First-principles data

amorphous phase of InGaZnO₄ (3 K/ps quench), Ga atom (bonded to 4 O at 1.82 to 1.88 Å) (the higher in coupling of 2 such), defect-free, quenched sample 8 by HSE06 on r2SCAN geometries (remark: such values missed their lab check; a learned potential made the glass) -> NQCC C_Q for Ga-71 17.8 MHz